In experiments on FeNiNa2F7 (Imma), the Curie temperature is 88 K (weberite) and the Curie-Weiss temperature is -50 K. r2SCAN+U predicts that FeNiNa₂F₇ weberite has a T_C of 87 K, a T_MF of 144 K, a paramagnetic Curie–Weiss temperature of -117 K, a magnon band width of 40 meV, a D_sw of 106 meV Å² and a micromagnetic exchange stiffness of 0.93 pJ/m.